1. α-Al₂O₃ (surface orientation (11̄02), no adsorbates), ordered monolayer of the carboxylic acid C7H6O2 (R-COOH → RCOO* + H*, R = phenyl, H* on a surface anion), 4.11 × 10¹⁴ molecules/cm², 2 per cell: rev-vdW-DF2 (remark: this kind of calculation missed its lab check; such changes were mostly too negative) work function change upon coating (vacuum level shift, no band bending) -2.00 eV
2. amorphous form of Ga₂O₃, O atom (bonded to 4 Ga; to 3 Ga without the defect; 3.30 Å from the defect) at interstitial H (charge +1; as a hydroxyl; nearest metals Ga at 2.3 Å, Ga at 2.6 Å, Ga at 2.7 Å, Ga at 2.7 Å and Ga at 2.9 Å): r2SCAN (remark: such values missed their lab check; a learned potential made the glass) oxygen-17 quadrupolar coupling C_Q -3.12 MHz, EFG asymmetry parameter η 0.45
3. cubic C (Fd3̄m), Ge-Be pair (Ge_{C}–Be_{C}), charge -1, spin 1/2, about C3v symmetry, nucleus: Be with 3 C at 1.61 Å and 1 Ge at 1.88 Å, part of the defect, 1.88 Å from the atom with the most spin: HSE06 ⁹Be Fermi contact parameter -22.6 MHz, dipolar hyperfine coupling constant T of ⁹Be (A∥ = a_iso + 2T) -4.52 MHz, ⁹Be nuclear quadrupolar coupling constant C_Q 1.92 MHz, EFG asymmetry parameter η 0.00, net spin within the atom's Voronoi cell 0.208 electrons, N_s↑ − N_s↓ in the atom's PAW sphere 0.017 electrons
4. α-cristobalite SiO₂(101) surface with 4.9 single silanol groups per nm², band of the Si-O stretch of OH bonded to Hf and Si (mixed with the torsion of OH bonded to Si; 2 modes per cell) at the reacting site before the step Hf-O-H* + SiCl4 → Hf-O-SiCl3* + HCl (earlier: HfCl4 binds at O-H and loses Cl as HCl, then H2O replaces the grafted group's Cl with OH, releasing HCl (three times)), computational cell 1.6 nm² in area: PBEsol average bond length for the stretching mode 1.679 Å
5. rearranged form of bare monoclinic HfO2(001), one impact of a neutral 25 eV Ar atom, incident along the normal, aimed at a point 0.1 Å from the highest Hf atom, on a line that passes 1.72 Å from O at the top and 0.10 Å from Hf 0.9 Å below the top, slab at 0 K, depths below the host's highest atom, negative above it: r2SCAN molecular dynamics (remark: one trajectory, not a mean) projectile kinetic energy E_k at time 39.9 fs 10.95 eV, projectile kinetic energy E_k at time 48.6 fs 12.13 eV, projectile kinetic energy E_k at time 57.1 fs 12.18 eV, projectile kinetic energy E_k at time 65.6 fs 12.17 eV
6. reaction ZrF₄* + SiCl₃* → ZrF₃* + SiCl₃F* on Si-terminated ZrSi₂(021) (axes c < a < b): rev-vdW-DF2 (remark: this method missed its lab check; further bonds break past the saddle) energy barrier measured from the isolated adsorbed reactants 1.14 eV
7. sphalerite-type AlN with Be and Ge occupying 16.7% and 16.7% of the cation sublattice, respectively, zero pressure, one Al₃₂Be₈Ge₈N₄₈ SQS: HSE06 on r2SCAN+rVV10 geometries (remark: not checked against measurements) energy above the wurtzite phase 12.8 meV per formula unit
8. HF₂⁻-mediated Si–O bond scission in the SiO₂ model cluster Si(OH)₂F-OSiH₃ in water, with 6 extra explicit water molecules and 1 M etchant, via an associative route: r2SCAN-D4/SMD//B3LYP-D4 (remark: this method missed its lab check) Gibbs free energy of association of the separated reactants into the reactant complex at 25 °C 6.8 kJ/mol, ΔG‡(TS1) vs. separated reactants (Si–F formation, 25 °C) 29.7 kJ/mol, Gibbs free energy of the first intermediate (adduct) relative to the separated reactants at 25 °C 4.0 kJ/mol, Gibbs free energy change from the separated reactants to the second intermediate, an adduct, at 25 °C 22.9 kJ/mol, free energy of the third transition state (Si-O bond breaking) with respect to the isolated reactants at 25 °C 25.7 kJ/mol, ΔG of the product complex vs. separated reactants (25 °C) 4.5 kJ/mol